Calculated properties

With r²SCAN, we obtain for La2AuAg3 (space group Pmm2) (at 1 GPa) a maximum distance from La to its first-shell neighbors of 3.666 Å and a relative change in volume ΔV/V_0 of -1.665 %.